Calculated properties

Sc3S (Cmcm) | DFT (LDA) | formation enthalpy -1.1 eV/atom
Ga4InCuSe8 (#111) | SG4 | electron effective mass m* 0.08 m0
PbB2SnO6 (#148), +3% uniaxial strain along [0001] | DFT (LDA) | theoretical Eg (direct) 3.985 eV
Al2NbW5 (#115) | r²SCAN+SOC | formation enthalpy -0.1 eV/atom
SnGe5 (#44), +4.5% biaxial strain in the (010) plane | GFN1-xTB (tight binding) (remark: without LO-TO splitting) | maximum zone-center phonon frequency (no LO-TO splitting) 225 cm⁻¹
Zn2BaGe2 (#139) | DFT (r2SCAN) | formation enthalpy -0.4 eV/atom
GaZnHfMg (#47) | WC | DOS near EF (about ±0.2 eV) 0.341 states/eV per atom | ⟨vF⟩ 6.210 10⁵ m/s
Au2InSb (#166) | DFT (r2SCAN) | formation enthalpy -0.1 eV/atom
PbSc2 (#194) | DFT-PBEsol | DOS near EF (about ±0.4 eV) 1.332 states/eV per atom
Cs2PoBrCl5 (#107) | DFT (r2SCAN) | mean atomic volume 35 Å3/atom
AlGaInAs3 (#9) | SCAN0 | theoretical energy gap 2.3 eV
CdO (#87), +3.6% uniaxial strain along [100], other dimensions held | DFT (r2SCAN) | lowest q = 0 optical phonon frequency ν_opt (minus sign if imaginary) 45.52 cm⁻¹
Pd2LaCaAs2 (#164) | DFT-PBEsol (remark: doubtful: the average over energy may be far from the value at the Fermi level itself, and can even change the other way) | DOS near EF (about ±0.2 eV) 0.321 states/eV per atom
In2GaAsSb2 (P3m1), +1.5% biaxial strain in the (0001) plane | DFT (r2SCAN) | (0001) out-of-plane strain -0.789 %
InZnPtTi (#216) | BEEF-vdW (remark: doubtful: the average over energy may be far from the value at the Fermi level itself, and can even change the other way) | DOS near EF (about ±0.2 eV) 0.611 states/eV per atom
MgFe2Y3 (#123) | PET-OMat-S (machine-learned potential) | Hill shear modulus 24.51 GPa | Young's modulus (Voigt–Reuss–Hill average) 62.05 GPa | c11 91.92 GPa | c12 13.99 GPa | c13 28.55 GPa | c33 71.74 GPa
BiAl5As2Se3 (#25) | DFT (r2SCAN) | directionally averaged hole effective mass (harmonic mean) 0.258 m0 | energy relative to the composition-weighted average of Al5As3Se3 and Al5Bi3Se3 in their Pmm2 forms 19.70 meV per atom
CsKCd2SPo2 (Cm), +2.4% biaxial strain in the (001) plane | rev-vdW-DF2 | E_strain 3.722 meV per atom | mean in-plane stress σ∥ (positive = tensile) 0.642 GPa
ordered In0.2Al0.8Sb (#119), -0.8% biaxial strain in the (001) plane | DFT-PBEsol (remark: doubtful) | static dielectric constant κ 14
ZnPb2HgS4 (P-42m) | PBEsol+U | mean atomic volume 27 Å3/atom
AuBaO2 (#194) | hybrid DFT (HSE06) | formation enthalpy -1.2 eV/atom
FeMgO4 (#30) | TM | mean atomic volume 10 Å3/atom
Ti2S4Br3Cl (#1) | BEEF-vdW | electron effective mass m* 3.34 m0
CuPt2Ta (#47) | SCAN | DOS near EF (about ±0.2 eV) 0.419 states/eV per atom | ⟨vF⟩ 6.531 10⁵ m/s
Ga2At3 (#141) | DFT (LDA) (remark: doubtful) | DOS near EF (about ±0.2 eV) 0.151 states/eV per atom
orthorhombic CsPbBr3 (Pnma), +1.6% uniaxial strain along [001] | hybrid DFT (HSE06) | theoretical energy gap 3.8 eV
VCo (Pm-3m) | TM | mean atomic volume 12 Å3/atom
InCuAg2 (#123) | DFT (LDA) | c13 112.8 GPa | c33 154.9 GPa | c44 48.45 GPa | Poisson's ratio (Hill) 0.387
Y3MgN (#221) | HSEsol | bulk modulus B 78 GPa
NbCaP (#129) | DFT (r2SCAN) | out-of-plane (c-axis) ρλ product 24.94 10⁻¹⁶ Ω m²
Ga4BP4Sb (#160) | DFT (r2SCAN) | formation enthalpy -0.2 eV/atom
Cu2Mg2La (#139) | MS2 | DOS near EF (about ±0.2 eV) 0.661 states/eV per atom